When a random alloy of Cu2CdSnTe2.5S1.5 (I-42m) is calculated with r2SCAN+rVV10, the formation energy is -0.32 eV atom⁻¹.